1. a-HfO2 with a surface OH coverage of 6.7 per nm², reaction CH3S* + H* → MeSH at a full inhibitor layer of methanethiol (bound by MeSH + OH* → CH3S* + H2O; 3.3 per nm²), A = 1.19 nm² per cell: transition-state theory on rev-vdW-DF2//r2SCAN+rVV10 (remark: r2SCAN+rVV10 missed its lab check on layers' densities and losses; an unconfirmed saddle; one patch of a glass that a learned potential made; with estimated vibrations) base-10 logarithm of the per-site net rate in s⁻¹ at 150 °C, assuming no competing reactions -4.6, base-10 logarithm of the per-site net rate in s⁻¹ at 250 °C, assuming no competing reactions -0.5, base-10 logarithm of the per-site net rate in s⁻¹ at 350 °C, assuming no competing reactions 2.3, base-10 logarithm of the per-site net rate in s⁻¹ at 450 °C, assuming no competing reactions 4.3
2. a-SiO2 with a surface OH coverage of 4.1 per nm², reaction C5H13O2Si* + H2O → C5H14O3Si + H* at a full inhibitor layer of trimethoxy(propyl)silane (bound by Si(nPr)(OMe)3 + H* → SiC5H13O2* + CH4O; 2.8 per nm²), surface cell area 1.45 nm², p = 10 Pa: transition-state theory on optB88-vdW//r2SCAN+rVV10 (remark: r2SCAN+rVV10 missed its lab check on layers' densities and losses; one patch of a glass that a learned potential made; the loss may only thin the layer; the slab has a lower form) base-10 logarithm of the per-site net rate in s⁻¹ at 150 °C, assuming no competing reactions -11.1, base-10 logarithm of the per-site net rate in s⁻¹ at 250 °C, assuming no competing reactions -9.0, base-10 logarithm of the per-site net rate in s⁻¹ at 350 °C, assuming no competing reactions -7.5, base-10 logarithm of the per-site net rate in s⁻¹ at 450 °C, assuming no competing reactions -6.5
3. pristine TiN(100), reaction [CH3O]* + Ru(PhEt)(Et-chd) → [CH3O]Ru(PhEt)* + Et-chd (Ru(PhEt)(Et-chd) = (1-ethyl-1,4-cyclohexadiene)(ethylbenzene)ruthenium) at a full inhibitor layer of trimethoxy(propyl)silane (bound by Si(nPr)(OMe)3 → SiC5H13O2* + CH3O*; 1.7 per nm²), surface cell area 1.78 nm², p = 10 Pa: transition-state theory on optB88-vdW//r2SCAN+rVV10 (remark: not checked against measurements; a spectator ligand has slipped on or left its metal; from a constrained structure, not a true saddle; its electronic state is in doubt; the separated products may be too high; with estimated vibrations) base-10 logarithm of the per-site net rate in s⁻¹ at 150 °C, assuming no competing reactions -20.1, base-10 logarithm of the per-site net rate in s⁻¹ at 250 °C, assuming no competing reactions -16.5, base-10 logarithm of the per-site net rate in s⁻¹ at 350 °C, assuming no competing reactions -14.1
4. amorphous Si3N4 with 4.3 NH2 and 4.3 NH per nm², carrying the product of N-H* + Mo(NtBu)2(NMe2)2 → N-Mo(NtBu)2(NMe2)* + HNMe2, reaction Mo(NtBu)2(NMe2)* + H2 → MoH(NtBu)2* + HNMe2, surface cell area 2.33 nm², p = 10 Pa: transition-state theory on ωB97M-V//r2SCAN+rVV10 (remark: not checked against measurements; its edge-sharing tetrahedra may be unusually reactive; one patch of a glass that a learned potential made; the adsorbed and transition states count from slightly different forms of the surface; the reference surface relaxed to a lower form; the slab has a lower form) base-10 logarithm of the per-site net rate in s⁻¹ at 150 °C, assuming no competing reactions -14.8, base-10 logarithm of the per-site net rate in s⁻¹ at 250 °C, assuming no competing reactions -11.5, base-10 logarithm of the per-site net rate in s⁻¹ at 350 °C, assuming no competing reactions -9.3, base-10 logarithm of the per-site net rate in s⁻¹ at 450 °C, assuming no competing reactions -7.8
5. bare (0001) face of ruthenium, reaction Hf(OtBu)4 → C16H35HfO4* + H* (by C-H scission; Hf(OtBu)4 = tetrakis(tert-butoxo)hafnium) at a full inhibitor layer of 3-hexyne (bound by hexyne → C6H9* + ½ H2; 3.2 per nm²), less one molecule per cell,, surface cell area 1.57 nm², p = 10 Pa: transition-state theory on r2SCAN+rVV10 (remark: not checked against measurements; assumes that the H is carried off; with estimated vibrations) base-10 logarithm of the per-site net rate in s⁻¹ at 150 °C, assuming no competing reactions -10.6, base-10 logarithm of the per-site net rate in s⁻¹ at 250 °C, assuming no competing reactions -9.7, base-10 logarithm of the per-site net rate in s⁻¹ at 350 °C, assuming no competing reactions -9.0
6. bare (110) face of tungsten, reaction Hf(NMe2)4 → C8H23HfN4* + H* (by C-H scission; Hf(NMe2)4 = tetrakis(dimethylamido)hafnium) at a full inhibitor layer of benzotriazole (bound by benzotriazole → C6H5N3*; 2.0 per nm²), less one molecule per cell,, surface cell area 1.48 nm², p = 10 Pa: transition-state theory on r2SCAN+rVV10 (remark: not checked against measurements; with estimated vibrations) base-10 logarithm of the per-site net rate in s⁻¹ at 150 °C, assuming no competing reactions 4.1, base-10 logarithm of the per-site net rate in s⁻¹ at 250 °C, assuming no competing reactions 4.1, base-10 logarithm of the per-site net rate in s⁻¹ at 350 °C, assuming no competing reactions 4.0
7. bare Mo(110), reaction MoCl5 → MoCl4* + Cl* at a full inhibitor layer of C6H6 (bound by C6H6 → C6H5* + ½ H2; 2.6 per nm²), less one molecule per cell,, 1.54 nm² cell, gas at 10 Pa: transition-state theory on optB88-vdW//r2SCAN+rVV10 (remark: not checked against measurements; no saddle was found; the product can fall back, so it assumes a further step that takes 1 s; the products lie above the transition state; with estimated vibrations) base-10 logarithm of the per-site net rate in s⁻¹ at 250 °C, assuming no competing reactions -2.5, base-10 logarithm of the per-site net rate in s⁻¹ at 400 °C, assuming no competing reactions -1.9, base-10 logarithm of the per-site net rate in s⁻¹ at 550 °C, assuming no competing reactions -1.6
8. bare (100) face of copper, reaction aniline → NHPh* + H* (by N-H scission), surface cell area 1.01 nm², p = 10 Pa: transition-state theory on rev-vdW-DF2//r2SCAN+rVV10 (remark: this method missed its lab check on sticking probabilities; assumes that the H is carried off) base-10 logarithm of the per-site net rate in s⁻¹ at 150 °C, assuming no competing reactions -1.6, base-10 logarithm of the per-site net rate in s⁻¹ at 250 °C, assuming no competing reactions -1.4, base-10 logarithm of the per-site net rate in s⁻¹ at 350 °C, assuming no competing reactions -1.3, base-10 logarithm of the per-site net rate in s⁻¹ at 450 °C, assuming no competing reactions -1.1
9. a-Al2O3 with a surface OH coverage of 7.2 per nm², reaction O-H* + AlMe2(OiPr) → O-AlMe2* + iPrOH (AlMe2(OiPr) = isopropoxodimethylaluminium) at a full inhibitor layer of aniline (bound by aniline + OH* → C6H6N* + H2O; 4.5 per nm²), less one molecule per cell,, surface cell area 1.11 nm², p = 10 Pa: transition-state theory on ωB97M-V//r2SCAN+rVV10 (remark: not checked against measurements; an unconfirmed saddle; one patch of a glass that a learned potential made; the slab has a lower form; with estimated vibrations) base-10 logarithm of the per-site net rate in s⁻¹ at 150 °C, assuming no competing reactions -2.1, base-10 logarithm of the per-site net rate in s⁻¹ at 250 °C, assuming no competing reactions -2.9, base-10 logarithm of the per-site net rate in s⁻¹ at 350 °C, assuming no competing reactions -3.3
10. bare (0001) face of cobalt, reaction CoCp2 → C10H9Co* + H* (by C-H scission; CoCp2 = bis(cyclopentadienyl)cobalt) at a full inhibitor layer of aniline (bound by aniline → C6H6N* + ½ H2; 2.0 per nm²), less one molecule per cell,, surface cell area 1.47 nm², p = 10 Pa: transition-state theory on optB88-vdW//r2SCAN+rVV10 (remark: not checked against measurements; an unconfirmed saddle; assumes that the H is carried off; its electronic state is in doubt; with estimated vibrations) base-10 logarithm of the per-site net rate in s⁻¹ at 150 °C, assuming no competing reactions 4.3, base-10 logarithm of the per-site net rate in s⁻¹ at 250 °C, assuming no competing reactions 4.2, base-10 logarithm of the per-site net rate in s⁻¹ at 350 °C, assuming no competing reactions 4.2
11. H-terminated Si0.5Ge0.5(100)-(2×1) (one H per dimer atom), reaction Si-H* + Si2H6 → Si-SiH2(SiH3)* + H2, surface cell area 1.22 nm², p = 10 Pa: transition-state theory on r2SCAN+rVV10 (remark: this method missed its lab check on sticking probabilities; one random arrangement of the alloy; other bonds change too; with estimated vibrations) base-10 logarithm of the per-site net rate in s⁻¹ at 150 °C, assuming no competing reactions -22.0, base-10 logarithm of the per-site net rate in s⁻¹ at 250 °C, assuming no competing reactions -17.6, base-10 logarithm of the per-site net rate in s⁻¹ at 350 °C, assuming no competing reactions -14.6, base-10 logarithm of the per-site net rate in s⁻¹ at 450 °C, assuming no competing reactions -12.4